DFT results

r2SCAN gives Sc2Pd5In in Pbam a nearest neighbours (Sc–Pd) of 2.71 Å, a nearest neighbours (Pd–In) of 2.73 Å and a nearest neighbours (Pd–Pd) of 2.81 Å.
r²SCAN+rVV10 gives La$_{2}$CuBi$_{4}$ in P$\bar{4}$m2 a quadrupole coupling size (Cu) of 5.26 MHz and a highest NQR line (Cu) of 2.63 MHz.
r2SCAN gives La$_{2}$ScInO in P4/mmm a states at the Fermi level of 0.78 per eV per atom.
r2SCAN gives Zr$_{4}$ZnAlN$_{2}$ in P$\bar{6}$m2 a field gradient Vzz (Zn) of -11.3 ×10²¹ V/m², a field gradient's asymmetry (Zn) of 0.00, a quadrupole coupling size (Zn) of 33.4 MHz, a highest NQR line (Zn) of 10.0 MHz, a field gradient Vzz (Al) of -5.04 ×10²¹ V/m² and a field gradient's asymmetry (Al) of 0.00.
r²SCAN+rVV10 gives C4S6 in P21/c an electron density of states mass of 4.5 m_e, an effective density of conduction states at 300 K of 2.4e+20 per cm³, a distance to the next conduction band of 0.00 eV, a hole mass of 2.4 m_e, a hole density of states mass of 3.7 m_e and an effective density of valence states at 300 K of 1.8e+20 per cm³.
r2SCAN gives CeCu2Sn2 in P4/nmm an electrons per atom (filled shells, Ce 5d) of 2.2, a band centre from the Fermi level (filled shells, Ce 5d) of -2.31 eV, an electrons per atom (filled shells, Ce 4f) of 1.2, a band centre from the Fermi level (filled shells, Ce 4f) of -0.47 eV, an electrons per atom (filled shells, Cu 3d) of 9.7 and a band centre from the Fermi level (filled shells, Cu 3d) of -3.35 eV.
r2SCAN gives La2Pd3AlSi4 in P-4m2 a states at the Fermi level of 0.35 per eV per atom.
r2SCAN predicts that Ca3ScPt4 in P4/mmm has a resistivity times mean free path along worst axis of 19.2 ×10⁻¹⁶ Ω m².